Computed values

With r2SCAN+rVV10, we obtain for orthorhombic KIO3 (space group Pna21, #33) a pressure dependence of the mean index of refraction d⟨n⟩/dP of 42.84 10⁻³ per GPa, a maximum stress-optic coefficient of 42.75 per TPa, a maximum M2 (longitudinal acoustic mode) of 100.7 10⁻¹⁵ s³/kg and a maximum Brillouin figure of merit n⁷p²/(ρv) of 1964.5 10⁻⁹ m² s/kg.
With r2SCAN+rVV10, we obtain for cubic K2Pb2O3 (space group I213, #199) a pressure dependence of the mean index of refraction d⟨n⟩/dP of 37.23 10⁻³ per GPa, a maximum stress-optic coefficient of 48 per TPa, a maximum M2 (longitudinal acoustic mode) of 105.1 10⁻¹⁵ s³/kg and a maximum Brillouin figure of merit n⁷p²/(ρv) of 1183.3 10⁻⁹ m² s/kg.
Calculations on tetragonal TlSn2Cl5 (space group I4/mcm, #140) with r2SCAN+rVV10 yield a pressure dependence of the mean index of refraction d⟨n⟩/dP of 72.49 10⁻³ per GPa, a maximum stress-optic coefficient of 36.26 per TPa, a maximum M2 (longitudinal acoustic mode) of 165.5 10⁻¹⁵ s³/kg and a maximum Brillouin figure of merit n⁷p²/(ρv) of 1392 10⁻⁹ m² s/kg.
Calculations on monoclinic Na4WMo3O14 (space group P21, #4) with r2SCAN+rVV10 yield a pressure dependence of the mean index of refraction d⟨n⟩/dP of 15.31 10⁻³ per GPa, a maximum stress-optic coefficient of 39.3 per TPa, a maximum M2 (longitudinal acoustic mode) of 76.42 10⁻¹⁵ s³/kg and a maximum Brillouin figure of merit n⁷p²/(ρv) of 1067.3 10⁻⁹ m² s/kg.
With r2SCAN meta-GGA, we obtain for pyrochlore Pr2Sn2O7 a pressure dependence of the mean index of refraction d⟨n⟩/dP of -1.87 10⁻³ per GPa, a maximum stress-optic coefficient of 4.43 per TPa, a maximum M2 (longitudinal acoustic mode) of 1.50 10⁻¹⁵ s³/kg and a maximum Brillouin figure of merit n⁷p²/(ρv) of 21.9 10⁻⁹ m² s/kg.
With r2SCAN meta-GGA, we obtain for tetragonal LiAgI2 (space group I-42d, #122) a pressure dependence of the mean index of refraction d⟨n⟩/dP of 28.81 10⁻³ per GPa, a maximum stress-optic coefficient of 67.46 per TPa, a maximum M2 (longitudinal acoustic mode) of 41.24 10⁻¹⁵ s³/kg and a maximum Brillouin figure of merit n⁷p²/(ρv) of 428.2 10⁻⁹ m² s/kg.
With r2SCAN meta-GGA, we obtain for K2MgF4 (space group I4/mmm) a pressure dependence of the mean index of refraction d⟨n⟩/dP of 4.08 10⁻³ per GPa, a maximum stress-optic coefficient of 1.26 per TPa, a maximum M2 (longitudinal acoustic mode) of 0.53 10⁻¹⁵ s³/kg and a maximum Brillouin figure of merit n⁷p²/(ρv) of 23.9 10⁻⁹ m² s/kg.
Calculations on cubic Sr2RuH6 (space group Fm-3m, #225) with r2SCAN+rVV10 yield a pressure dependence of the mean index of refraction d⟨n⟩/dP of 8.04 10⁻³ per GPa, a maximum stress-optic coefficient of 4.18 per TPa, a maximum M2 (longitudinal acoustic mode) of 3.11 10⁻¹⁵ s³/kg and a maximum Brillouin figure of merit n⁷p²/(ρv) of 102 10⁻⁹ m² s/kg.
With r2SCAN+rVV10, we obtain for tetragonal RbAgTe (space group P4/nmm, #129) a pressure dependence of the mean index of refraction d⟨n⟩/dP of 10.82 10⁻³ per GPa, a maximum stress-optic coefficient of 28.3 per TPa, a maximum M2 (longitudinal acoustic mode) of 12.72 10⁻¹⁵ s³/kg and a maximum Brillouin figure of merit n⁷p²/(ρv) of 224.5 10⁻⁹ m² s/kg.
With r2SCAN+rVV10, we obtain for matlockite-type BaBrF a pressure dependence of the mean index of refraction d⟨n⟩/dP of 10.64 10⁻³ per GPa, a maximum stress-optic coefficient of 9.62 per TPa, a maximum M2 (longitudinal acoustic mode) of 8.32 10⁻¹⁵ s³/kg and a maximum Brillouin figure of merit n⁷p²/(ρv) of 122 10⁻⁹ m² s/kg.
Calculations on rock-salt AgCl (space group Fm-3m) with r2SCAN+rVV10 yield a pressure dependence of the mean index of refraction d⟨n⟩/dP of 12.97 10⁻³ per GPa, a maximum stress-optic coefficient of 81.41 per TPa and a maximum M2 (longitudinal acoustic mode) of 35.5 10⁻¹⁵ s³/kg.
With r2SCAN+rVV10, we obtain for hexagonal Tl3PO3S (space group P63, #173) a pressure dependence of the mean index of refraction d⟨n⟩/dP of 110.16 10⁻³ per GPa, a maximum M2 (longitudinal acoustic mode) of 461.4 10⁻¹⁵ s³/kg and a maximum Brillouin figure of merit n⁷p²/(ρv) of 2728.6 10⁻⁹ m² s/kg.